compound, symmetry, method, result
Hf3TaCN3, "P4/mmm, no. 123", BEEF-vdW, cell volume per atom 12 A^3/atom
Rb2KZrOF5, "I4mm, no. 107", r2SCAN+D3(BJ)-ATM, formation energy per atom -3.4 eV per atom